## Mg$_6$VFeO$_8$ (space group P4/mmm), neutral v$_{\mathrm{Mg}}$ center (site 3 of 3), periodic cell with 32 atoms
rMS-RPBEl results
remark: doubtful: the cells may differ in a second way, such as a distortion that only some of them made, so their differences needn't come from the stated change
density of states within about 0.4 eV of the Fermi energy: 0.139 states/eV per atom
spin polarization around the Fermi energy: 20.62 %

## CuGaSnSiO$_6$ (space group R3)
MACE-MPA-0 (machine-learned potential) results
elastic constant C$_{44}$: 43.58 GPa
Γ-point frequency of the computational cell's topmost phonon branch: 668.1 1/cm
energy of mixing ΔE$_{mix}$ (reference states: CuGaSn$_2$O$_6$ and CuGaSi$_2$O$_6$, both in space group R3): -8.760 meV/atom
polycrystalline Poisson's ratio ν (Hill average): 0.328
polycrystalline P-wave velocity: 6.602 km s⁻¹
transverse wave speed c$_T$ in a polycrystalline solid: 3.340 km s⁻¹